| Formula | Space group | Functional | Result |
|---|---|---|---|
| Ir2La8Pt3 | No. 12 | r²SCAN | La 5d electron count per atom (filled states) 2.0; occupied La 5d band centre relative to E_F -2.32 eV; La 4f electron count per atom (filled states) 0.2; occupied La 4f band centre relative to E_F -2.50 eV; Ir 5d electron count per atom (filled states) 8.0; occupied Ir 5d band centre relative to E_F -2.78 eV |
| LaRuPF | P4/nmm | r²SCAN | La 5d projected DOS at the Fermi level (states/eV per La atom) 0.92; La 4f projected DOS at the Fermi level (states/eV per La atom) 0.22; Ru 4d projected DOS at the Fermi level (states/eV per Ru atom) 0.52; P 3p projected DOS at the Fermi level (states/eV per P atom) 0.22; F 2p projected DOS at the Fermi level (states/eV per F atom) 0.039 |